Simulation summary

compound & space group & system & functional & remark & result \\
\hline
TiSi/BAs(110) & - & - & r2SCAN & - & interface energy -0.0204 J/m² \\
Pr$_2$O$_2$Se(01$\bar{1}$1) [P$\bar{3}$m1]/Cu$_3$NbSe$_4$(100) [P$\bar{4}$3m] interface & - & - & r2SCAN+rVV10 & - & shortest distance across 2.25 Å \\
NiAs(10$\bar{1}$0) [P6$_3$/mmc]/YAlO$_3$(110) [Pnma] interface, coincidence cell 2 & - & - & r2SCAN+rVV10 & - & shortest distance across 1.90 Å; interface dipole 1.77 eV \\
Ta4Mo3Fe & Pmmm & (001) surface & r2SCAN & - & surface energy 2.8 J/m2 \\
Fm-3m CoSi2(110) on F-43m CdSe(110) & - & - & r2SCAN+rVV10 & - & shortest distance across 2.39 Å; interface dipole 0.421 eV \\
Pt(111) [Fm$\bar{3}$m]/SrPd$_5$(0001) [P6/mmm] interface & - & - & r2SCAN+rVV10 & - & work of separation 3.53 J/m²; shortest distance across 2.72 Å; contact potential 0.626 eV \\
Pm-3m FeNi3(110) on P21/c HfO2(10-1) & - & - & r2SCAN+rVV10 with HSE06 band edges & this method failed a lab check: a barrier's change between two metals on one substrate & electron barrier 2.23 eV; hole barrier 3.44 eV \\
W gate electrode on a-Al$_2$O$_3$ & - & - & r2SCAN & a learned potential made the glass; this method failed a lab check: effective work function on HfO₂ & effective work function 4.02 eV \\
Bi$_4$O$_7$(010) [P$\bar{1}$] covered by Ga$_2$Te$_5$(100) [I4/m] & - & - & r2SCAN+rVV10 with HSE06 band edges & - & valence offset (film less substrate) 0.0622 eV; conduction offset (film less substrate) -0.534 eV \\
ZnS0.625Te0.375/AlAs0.25P0.75 on Ge(110) & - & - & HSE06 + SOC & this method failed a lab check: barrier for electrons & electron barrier from the first layer into the second -0.133 eV \\
β-Ga$_2$O$_3$/β-(Al$_x$Ga$_{1-x}$)$_2$O$_3$ (x = 0.375), (010) orientation, at the in-plane lattice constant of β-Ga$_2$O$_3$ & - & - & a dielectric-dependent hybrid + SOC & this method failed a lab check: barrier for holes & hole barrier from the first layer into the second -0.00771 eV \\
Li(111) [Im$\bar{3}$m]/Os(0001) [P6$_3$/mmc] interface & - & - & r2SCAN+rVV10 & - & work of separation 2.75 J/m²; shortest distance across 2.63 Å; contact potential -2.56 eV \\
TiN(100) [Fm$\bar{3}$m]/Si(100) [Fd$\bar{3}$m] interface, coincidence cell 4 & - & - & r2SCAN+rVV10 & - & shortest distance across 2.53 Å; interface dipole -2.27 eV \\
Cu(110) [Fm$\bar{3}$m]/Te(10$\bar{1}$0) [P3$_1$21] interface & - & - & r2SCAN+rVV10 & - & shortest distance across 2.55 Å; interface dipole 0.210 eV \\
In$_{0.3125}$Ga$_{0.6875}$As$_{0.875}$Sb$_{0.125}$/In$_x$Ga$_{1-x}$As (x = 0.3125), (001) orientation, at the in-plane lattice constant of In$_{0.3125}$Ga$_{0.6875}$As & - & - & HSE06 + SOC & - & electron barrier from the first layer into the second -0.0480 eV; hole barrier from the first layer into the second 0.208 eV; computed first layer's gap 0.633 eV; computed second layer's gap 0.793 eV \\
Si$_2$CN$_4$(100) [Aea2]/BaS(100) [Fm$\bar{3}$m] interface & - & - & r2SCAN+rVV10 & - & work of separation 0.965 J/m²; shortest distance across 2.18 Å; interface dipole 1.66 eV \\
GaN(11$\bar{2}$0) [P6$_3$mc]/InPO$_4$(011) [Cmcm] interface & - & - & r2SCAN+rVV10 & - & shortest distance across 1.94 Å \\
HgCdTe$_2$(001) [P$\bar{4}$m2] [zincblende (100)]/TiO$_2$(100) [P4$_2$/mnm] interface & - & - & r2SCAN+rVV10 & - & work of separation 0.368 J/m²; shortest distance across 2.85 Å; interface dipole -0.672 eV \\
I4/mmm Dy2O2Te(103) on Fd-3m Ge(110) & - & - & r2SCAN+rVV10 & - & work of separation 1.01 J/m²; shortest distance across 1.98 Å; interface dipole -1.27 eV \\
Nb(110) [Im$\bar{3}$m]/Ag$_2$SeO$_4$(011) [Fddd] interface & - & - & r2SCAN+rVV10 & this method failed a lab check: work of separation & work of separation 5.36 J/m² \\
P42/mnm MoO2(100) on F-43m GaSb(110) & - & - & r2SCAN+rVV10 & this method failed a lab check: work of separation & work of separation 0.800 J/m² \\
I4/mmm BaO2(001) on Pnma BiCuS2(001) & - & - & r2SCAN+rVV10 with HSE06 band edges & - & valence offset (film less substrate) 0.217 eV; conduction offset (film less substrate) 2.87 eV \\
In$_{0.3125}$Ga$_{0.6875}$As$_{0.125}$P$_{0.875}$/In$_{0.4375}$Al$_{0.1875}$Ga$_{0.375}$As, (001) orientation, at the in-plane lattice constant of GaAs & - & - & HSE06 + SOC & - & electron barrier from the first layer into the second -0.365 eV; hole barrier from the first layer into the second -0.403 eV; computed first layer's gap 1.84 eV; computed second layer's gap 1.07 eV \\
NiB(111) [Cmcm]/TiSi(001) [Pnma] interface, coincidence cell 2 & - & - & r2SCAN+rVV10 & - & work of separation 2.91 J/m²; shortest distance across 2.03 Å; contact potential 1.41 eV \\
Fe3In on amorphous Al2O3 & - & - & r2SCAN with HSE06 band edges & a learned potential made the glass; doubtful & hole barrier 4.12 eV \\
Pm-3m Ti3AlC(100) on P-62m CaAgAs(10-10) & - & - & r2SCAN+rVV10 & - & shortest distance across 2.52 Å; interface dipole 0.648 eV \\
PtSn(10$\bar{1}$1) [P6$_3$/mmc]/Cu(100) [Fm$\bar{3}$m] interface, coincidence cell 2 & - & - & r2SCAN+rVV10 & - & work of separation 2.60 J/m²; shortest distance across 2.40 Å; contact potential 0.316 eV \\
MoS$_2$(0001) [P6$_3$/mmc] covered by Al$_2$O$_3$(0001) [R$\bar{3}$c] & - & - & r2SCAN+rVV10 with HSE06 band edges & - & valence offset (film less substrate) -1.67 eV; conduction offset (film less substrate) 5.08 eV \\
BN(110) [F$\bar{4}$3m] covered by ScNbO$_4$(110) [P2/c] & - & - & r2SCAN+rVV10 with HSE06 band edges & - & valence offset (film less substrate) -1.88 eV; conduction offset (film less substrate) -2.54 eV \\
Mo0.25W0.75S2 on WSSe & - & - & r2SCAN+rVV10 with HSE06 band edges & - & electron barrier from the lower sheet into the upper -0.559 eV \\
monolayer WSTe stacked on monolayer PtTeS & - & - & r2SCAN+rVV10 & unreliable, as it has next to no gap & binding energy 19.4 meV/Å²; spacing 3.51 Å; interface dipole -1.12 eV \\
Al(110) [Fm$\bar{3}$m]/Bi$_4$O$_7$(010) [P$\bar{1}$] interface, coincidence cell 3 & - & - & r2SCAN+rVV10 & - & shortest distance across 1.72 Å; interface dipole 0.817 eV \\